Calculated properties

r2SCAN+rVV10 gives C20H28Cu3N4O16 (space group P-1) a ΔHf of -0.56 eV/atom.
r²SCAN gives orthorhombic Re3B (space group Cmcm) a ΔHf of -0.23 eV/atom.
r²SCAN gives Y3Ru3InGa8 (space group Pm-3m) a ΔHf of -0.63 eV/atom.
r²SCAN predicts that tetragonal Fe2MoTa3 (space group P4/mmm) has a ΔHf of -0.07 eV/atom.
r²SCAN predicts that Ti8AgZn3 (space group P4/mmm) has a ΔHf of -0.15 eV/atom.
r²SCAN predicts that Nb2Rh9Pd (space group P4/mmm) has a ΔHf of -0.36 eV/atom.
r2SCAN+rVV10 predicts that monoclinic NpSrBr6 (space group C2/m) has a ΔHf of -1.89 eV/atom.
r²SCAN predicts that tetragonal Zn4AuSr2Si3 (space group P-4m2) has a ΔHf of -0.38 eV/atom.
r2SCAN+rVV10 gives Na2LiI3 (space group Immm) a ΔHf of -1.43 eV/atom.
r²SCAN predicts that monoclinic Y11Ce4S22 (space group C2/m) has a ΔHf of -2.43 eV/atom.
r²SCAN predicts that orthorhombic Co3Fe5 (space group Cmmm) has a ΔHf of -0.18 eV/atom.
r²SCAN gives hexagonal Ga2MnHf6 (space group P-62m) a ΔHf of -0.29 eV/atom.